Within PET-OMat-S (machine-learned potential), TiSi4C5 [Imm2, orthorhombic] is found to have a shear modulus (Hill average) of 116.2 GPa, a Young's modulus (Hill average) of 290.1 GPa, a Poisson's ratio (Hill average) of 0.248, a longitudinal speed of sound in a polycrystal of 10.25 km/s, a transverse speed of sound in a polycrystal of 5.929 km/s and an elastic Debye temperature of 879.3 K.
Within PBEsol, CaMgZnWO6 [R3] is found to have a shear modulus (Hill average) of 53.88 GPa, a Young's modulus (Hill average) of 143.0 GPa, an elastic constant C11 of 241.1 GPa, an elastic constant C12 of 111.3 GPa, an elastic constant C13 of 83.93 GPa and an elastic constant C33 of 210.3 GPa.
Within PBEsol, GaAlPBi [Pmm2, orthorhombic] is found to have a shear modulus (Hill average) of 29.77 GPa, a Young's modulus (Hill average) of 76.34 GPa, a Poisson's ratio (Hill average) of 0.282, a longitudinal speed of sound in a polycrystal of 4.229 km/s, a transverse speed of sound in a polycrystal of 2.329 km/s and an elastic Debye temperature of 262.7 K.
A15 Mo3Al [Pm-3n] was studied in PET-OMAD-S (machine-learned potential), where its shear modulus (Hill average) equals 133.3 GPa, its Young's modulus (Hill average) equals 334.5 GPa, its elastic constant C11 equals 454.6 GPa, its elastic constant C12 equals 113.6 GPa, its elastic constant C44 equals 113.0 GPa and its Poisson's ratio (Hill average) equals 0.255.
AgSnGaF6 [P3, trigonal] was studied in r2SCAN+rVV10, where its shear modulus (Hill average) equals 15.82 GPa, its Young's modulus (Hill average) equals 41.97 GPa, its elastic constant C11 equals 85.46 GPa, its elastic constant C12 equals 50.53 GPa and its elastic constant C13 equals 20.48 GPa.
Within MACE-MPA-0 (machine-learned potential), Ba3Sc2ZrS7O2 [C2/m, monoclinic] is found to have a shear modulus (Hill average) of 25.48 GPa, a Young's modulus (Hill average) of 67.09 GPa, a highest zone-centre vibration of the computed cell of 634.9 cm⁻¹, a Poisson's ratio (Hill average) of 0.317, a longitudinal speed of sound in a polycrystal of 4.816 km/s and a transverse speed of sound in a polycrystal of 2.495 km/s.
YHfAl [P4/nmm] was studied in MACE-MPA-0 (machine-learned potential), where its shear modulus (Hill average) equals 27.85 GPa, its Young's modulus (Hill average) equals 74.38 GPa, its elastic constant C11 equals 90.57 GPa, its elastic constant C12 equals 70.65 GPa, its elastic constant C13 equals 56.63 GPa and its elastic constant C33 equals 132.6 GPa.
Within MACE-MPA-0 (machine-learned potential), GeSn2Si [Cm, monoclinic] is found to have a shear modulus (Hill average) of 15.05 GPa, a Young's modulus (Hill average) of 40.99 GPa, a highest zone-centre vibration of the computed cell of 306.7 cm⁻¹, an energy of mixing from GeSi3 and GeSn3 in the Cmme structure of 73.04 meV/atom, a Poisson's ratio (Hill average) of 0.361 and a Vickers hardness (empirical estimate) of 2.273 GPa.
Within PET-OMat-S+D3(BJ) (machine-learned potential), In3GaSe4I4 [P1] is found to have a shear modulus (Hill average) of 8.01 GPa, a Young's modulus (Hill average) of 20.63 GPa, a highest zone-centre vibration of the computed cell of 243.3 cm⁻¹, an energy of mixing from GaSeI and InSeI in the C2/m structure of 2.961 meV/atom and a Poisson's ratio (Hill average) of 0.287.
AgAu3In8 [Pm-3m, cubic] was studied in PET-OMAD-S (machine-learned potential), where its shear modulus (Hill average) equals 13.73 GPa, its Young's modulus (Hill average) equals 38.46 GPa, its highest zone-centre vibration of the computed cell equals 149.1 cm⁻¹, its energy of mixing from AuIn2 and AgIn2 in the Fm-3m structure equals 1.544 meV/atom, its Poisson's ratio (Hill average) equals 0.400 and its longitudinal speed of sound in a polycrystal equals 2.933 km/s.
Ti2Ru2C3 [C2/m, monoclinic] was studied in MACE-MPA-0 (machine-learned potential), where its shear modulus (Hill average) equals 123.7 GPa, its Young's modulus (Hill average) equals 301.3 GPa, its Poisson's ratio (Hill average) equals 0.217, its longitudinal speed of sound in a polycrystal equals 6.846 km/s, its transverse speed of sound in a polycrystal equals 4.113 km/s and its elastic Debye temperature equals 612.2 K.
Within PET-MAD-S 1.6+D3(BJ) (machine-learned potential), LuGe2NbO8 [I-4, tetragonal] is found to have a shear modulus (Hill average) of 87.11 GPa, a Young's modulus (Hill average) of 229.3 GPa, an elastic constant C11 of 398.7 GPa, an elastic constant C12 of 169.6 GPa, an elastic constant C13 of 125.1 GPa and an elastic constant C33 of 279.4 GPa.